The etch step (*O)3SiH + H2O(g) → (*O)2SiH(OH) + *OH (H2O breaking the Si-O back bond) on α-cristobalite SiO2(101) with 4.9 Si-H per nm² (1.63 nm² cell) was studied in transition-state theory on HSE06-D3(BJ)//r2SCAN+rVV10 with a ωB97M-V cluster correction (remark: r2SCAN+rVV10 missed its lab check on barriers), where its log10 of the rate of crossing the barrier in s⁻¹ (from the gas at 1 Torr, per free site, 25 °C) equals -19.9, its log10 of the rate of crossing the barrier in s⁻¹ (from the gas at 1 Torr, per free site, 250 °C) equals -10.4, its log10 of the rate of crossing the barrier in s⁻¹ (from the gas at 1 Torr, per free site, 600 °C) equals -5.2, its log10 of the rate constant of crossing the barrier in s⁻¹ (from the adsorbed state, 25 °C) equals -13.2 and its log10 of the rate constant of crossing the barrier in s⁻¹ (from the adsorbed state, 250 °C) equals -2.7. a tantalum mononitride(0001) slab (space group P-62m) (ε-phase structure, 17.5 Å slab, relaxed in the 1×1 cell, a cut that shares one atomic plane's atoms between the two sides, with N outermost on one side and Ta and N on the other, on the side cut with N outermost, for the outermost N atom) was studied in r2SCAN (remark: r2SCAN probably overstates the clean faces' magnetism), where its outward displacement from the bulk site equals -0.20 Å, its lateral displacement from the bulk site equals 0.69 Å, its Bader charge equals -1.32 e, its shortest N-Ta distance equals 1.911 Å and its atomic magnetic moment equals 0.02 μB. O replacing P neighboring N replacing P (O_P–N_P) in ZB indium(III) phosphide (charge +1, Cs symmetry, local vibrational mode: the 3rd highest of 6, shared by the defect's N and O) was studied in r2SCAN (remark: the structure may be metastable in r2SCAN), where its share of the mode's kinetic energy (on the defect's N) equals 0.60, its share of the mode's kinetic energy (on the defect's O) equals 0.32 and its angle of the motion from a ⟨111⟩ direction (for the defect's N) equals 3 degrees. An ordered monolayer of the phosphonic acid C10H6F17O3P (R-PO(OH)2 → RPO3H* + ½ H2, R = 1H,1H,2H,2H-perfluorodecyl) on pristine Rh(111) (Γ = 2.68 molecules nm⁻², 1/cell) was studied in rev-vdW-DF2 (remark: not checked against measurements), where its reaction energy per molecule (from the uncoated surface and the gas, negative if favourable) equals -1.89 eV, its reaction energy per area (from the uncoated surface and the gas, negative if favourable) equals -5.1 eV/nm² and its work function of the uncoated surface equals 5.45 eV. A Ga atom (bonded to 3 N at 1.96 to 1.98 Å; 1.9 Å from the defect's centre; 5.8 Å into the Al0.25Ga0.75N from the interface at the metal face (0001) of Al0.25Ga0.75N) at an N vacancy (charge +1; 5.8 Å into the Al0.25Ga0.75N from the interface at the N face (000-1) of Al0.25Ga0.75N) in a stack of Al0.25Ga0.75N/Si3N4 heterostructure formed on the polar surfaces of Al0.25Ga0.75N was studied in HSE06 ΔSCF (remark: atoms' shifts narrowly missed their lab check; one small model of the interface), where its core-level Ga 2p binding-energy shift (relative to the same atom without the defect) equals 0.27 eV. Within transition-state theory on RPBE with r2SCAN+rVV10's prefactor, a single Zr adatom at an A step (with a square microfacet) of Ir(111) (remark: the same calculation in r2SCAN+rVV10 missed its lab check on barriers) is found to have a rate per path of hopping along the step's foot (25 °C) of 380 s⁻¹, a rate per path of hopping along the step's foot (100 °C) of 38000 s⁻¹, a rate per path of hopping along the step's foot (250 °C) of 7.2e+06 s⁻¹ and a rate per path of hopping along the step's foot (400 °C) of 1.3e+08 s⁻¹. Within HSE06 ΔSCF on r2SCAN+rVV10 geometries, a Xe atom (bonded to 2 F) of intact adsorbed XeF2 on hydroxylated (001) surface of anatase TiO2 with 4.7 terminal OH groups per nm² (adsorbed at a surface density of 0.78 × 10¹⁴ per cm²) (remark: its lab check passed, but had no case like this; the real surface's full reconstruction is left out; at best metastable, as a reacted form is lower; less sure, as electrons probably drifted into a level that the hole pulls down) is found to have a core-level Xe 3d5/2 binding energy (from the vacuum level of the adsorbate-free surface, calibrated to one measured line) of 678.55 eV. Within r2SCAN, Sc on Al's site next to Si on Al's site in wurtzite AlN (space group P63mc) (charge -1) is found to have a Bader charge of N (one atom 1.5 Å from the defect's centre) of -2.28 e, a Bader charge of Al (one atom 2.4 Å from the defect's centre) of 2.38 e, a Bader charge of N (mean over 2 atoms 2.5 Å from the defect's centre, the lower in value of 2 sorts there) of -2.39 e, a Bader charge of N (mean over 2 atoms 2.5 Å from the defect's centre, the higher in value of 2 sorts there) of -2.28 e, a Bader charge of Al (one atom 2.7 Å from the defect's centre) of 2.39 e and a Bader charge of Al (one atom 2.8 Å from the defect's centre) of 2.40 e. the AlH(CH3)2···CH3C(O)OH reactant complex on the gas-phase protonolysis pathway to Al(CH3C(O)O)(CH3)2 + H2 (singlet spin state) was studied in ωB97X-D3(BJ), where its entropy at 298 K and 1 bar relative to the separated reactants equals -176.1 J/(mol K) and its total Hirshfeld charge on the first reactant's atoms equals -0.17 e. Within PBEsol (partly with r2SCAN force constants) + T-matrix, Ru on C's site in C (space group Fd-3m) (neutral) (remark: not checked against measurements; from a small supercell, whose images affect the defect strongly) is found to have a lowest resonant phonon-scattering frequency (sharp or broad, from the scattering phase shifts) of 6.1 THz. Within r2SCAN, FeAl (space group Pm-3m) (in tension along [100], other stresses relaxed) (remark: a lower, probably false magnetic state was set aside; run without spin, though a magnetic state lies lower at the highest stress) is found to have a volume change (at 1% tensile strain) of 0.3 %, a volume change (at 2.5% tensile strain) of 0.9 % and a volume change (at 5% tensile strain) of 1.7 %. In ad-cluster of 5 atoms on Ag(111) (best structure from the search, no reaction with the substrate) was studied in RPBE (remark: the same calculation in r2SCAN+rVV10 missed its lab check; a larger cell may hold a lower, longer shape), where its binding energy per atom against isolated adatoms (positive if bound) equals 0.22 eV, its energy to detach one atom as an isolated adatom equals 0.38 eV, its binding energy per atom against free atoms (positive if bound) equals 1.93 eV and its energy to split into adsorbed clusters of 3 and 2 atoms equals 0.56 eV.